First-principles data

Ca$_{2}$MgO$_{3}$ (space group Immm, orthorhombic), (001) slab, t$_{film}$ = 4.9 Å
functional: LDA
computed band gap E$_{g}$: 1.48 eV

Nb$_{5}$AsTe$_{2}$ (space group Cm, monoclinic), pair in the close arrangement
functional: r2SCAN+SOC
electronic density of states near the Fermi level (within about 0.4 eV): 0.688 states/eV per atom

RhAuCu2 (space group P4/mmm), (110) surface, 3.9 Å film
functional: PBEsol
specific surface energy: 1.81 J/m²

V2MnCo9 (space group P4/mmm)
functional: MACE-MPA-0 (machine-learned potential)
modulus of rigidity (Hill average): 101.7 GPa
Young's modulus (Voigt–Reuss–Hill average): 257.8 GPa
elastic modulus C$_{11}$: 271.3 GPa
elastic modulus C$_{12}$: 147.9 GPa
elastic modulus C$_{13}$: 140.7 GPa
elastic modulus C$_{33}$: 260.6 GPa

Hf$_{6}$SnC (space group R-3, rhombohedral), (11-20) slab, t$_{film}$ = 4.2 Å
functional: r2SCAN
electronic density of states near the Fermi level (within about 0.2 eV): 1.020 states/eV per atom

NbW2S3Te3 (space group Cm), N substituting for S (site 2 of 3), 1 in 9
functional: rVV10
electronic density of states near the Fermi level (within about 0.4 eV): 0.411 states/eV per atom

GeSiO$_{4}$ (space group P2$_{1}$/c, monoclinic), (001) slab, t$_{film}$ = 9.4 Å
functional: rev-vdW-DF2
E$_{vac}$ − E$_{CBM}$: 4.68 eV

Hf2AgCu (space group P4mm), (110) surface, 14.1 Å film
functional: HSE06
computed band gap E$_{g}$: 0.00 eV

two-layer pseudowollastonite (monocalcium silicate), Si-site Pt (site 1 of 2), on 1 of 6 sublattice sites
functional: v2-sregTM
total spin magnetic moment of the cell: 2.012 μ_B
maximum spin magnetic moment on a single atom: 0.882 μ_B

In4AlN5 (space group R3m), O substituting for N (site 5 of 5), 1 in 15
functional: HSE06
remark: doubtful: it includes the strain energy of another functional's geometry
substitutional energy: -2.16 eV

In$_{6}$P$_{2}$As$_{3}$Sb (space group P3m1, trigonal), neutral In vacancy (site 2 of 6), supercell size: 36 atoms
functional: BEEF-vdW
electronic density of states near the Fermi level (within about 0.4 eV): 0.537 states/eV per atom

Ba$_{2}$PdAu$_{6}$Si (space group R-3m, rhombohedral), neutral Pd-on-Au antisite defect, relative to the pure elements, supercell of 30 atoms
functional: PBEsol
formation enthalpy: -0.19 eV

Cs$_{2}$HgF$_{6}$ (space group Fm-3m, cubic), neutral F vacancy, supercell size: 36 atoms
functional: PBEsol
mean radial displacement of the defect's first coordination shell (positive outward): -0.200 angstrom
maximum host-atom displacement Δr$_{max}$: 0.344 angstrom

HfTaMn2 (space group P4/mmm)
functional: r2SCAN
length of lattice vector a: 3.089 angstrom
length of lattice vector c: 6.210 angstrom

Y$_{4}$InSeS$_{2}$ (space group I-4m2, tetragonal)
functional: r2SCAN
volume: 24.2 Å^3/atom

MgZrN2, (001) film, about 11 Å thick ({11-20} on the underlying hexagonal axes)
functional: HSE06
VBM depth below vacuum: 4.17 eV